Calculated properties

According to MS-PBEl, Rh₇Au [Fm3̄m] has a calculated band gap of 0.00 eV.
At the HSE level, BiGaCl6 [R-3] shows a calculated band gap of 3.52 eV.
At the HSE level, Ru₃GaGe₂ [P6/mmm] shows a calculated band gap of 0.00 eV.
According to SCAN, Cs₂SiF₆ [Fm3̄m] (in the Cs₂GeF₆ lattice) has a calculated band gap of 7.86 eV.
According to GW (G₀W₀@r2SCAN), Sr₂CuO₂I [R3̄m] ((0001) biaxial strain, ε∥ = -2.4%, ε⊥ = 0) has a calculated band gap of 3.80 eV.
At the r2SCAN+rVV10 level, V2MoO8 [C2] (remark: doubtful: a label or description may not fit the structure that was computed) shows a calculated band gap of 0.72 eV.
At the HSE06+D3 level, α-HgS (at 1.5 GPa) shows a calculated band gap of 2.18 eV. Experiment gives HgS (red HgS, P3121) at ambient pressure a band gap of 2.1 eV.
According to HSE, Fe₂PtMnNi₄ [P4/mmm] has a calculated band gap of 0.00 eV.
According to HSE06+D3(BJ), Ga₄TeS₃ [C2/m] (ordered, space group P1, 44% unlike pairs) has a calculated band gap of 1.88 eV.
At the DD-RSH-CAM level, CH₅NS₂ [Pc] (at 4 GPa) shows a calculated band gap of 3.29 eV.
According to LDA, SrNiBr₆ [R3̄] has a calculated band gap of 0.40 eV.
According to LDA, NaBeP [P6₃/mmc] has a calculated band gap of 1.30 eV.
According to evGW@r2SCAN, AlHfTaO₆ [P4₂nm] (in the AlGeTaO₆ lattice) has a calculated band gap of 5.32 eV.
According to HSE, U₂Co₂Ga [P4/mbm] has a calculated band gap of 0.00 eV.
At the SG4 level, CSe₂ [Cmce] shows a calculated band gap of 1.83 eV.
According to GGA-PBEsol, TiSn₂O₆ [P3̄1m] (in the ZrSn₂O₆ lattice) has a calculated band gap of 2.03 eV.
At the HSEsol level, Fe₂Si₈As₃P₅ [P1] (ordered, space group P1, 42% unlike pairs) shows a calculated band gap of 1.74 eV.
According to r2SCAN+rVV10, VMoPt₈ [P4/m] has a calculated band gap of 0.00 eV.
According to HSE12, Pb₄Sn₃S₇ [Imm2] (-3% axial strain in the [100] direction) has a calculated band gap of 0.00 eV.
According to HSE, Gd4BiSbN4 [P4/mmm] (on the lattice of Gd4BiSbO4) has a calculated band gap of 0.00 eV.
According to HSE, Fe₃Ni₂ [P4/mmm] has a calculated band gap of 0.00 eV.
According to HSE, IrMn [P4/mmm] ([110], [001] shear strain component = +2.4%) has a calculated band gap of 0.00 eV.
According to HSE, alpha′-Ag3In [Pm-3m] (-1.2% uniaxial strain along [110]) has a calculated band gap of 0.00 eV.
At the M05-2X level, InSbSSe₂ [P3m1] (+0.5% axial strain in the [112̄0] direction) shows a calculated band gap of 2.81 eV.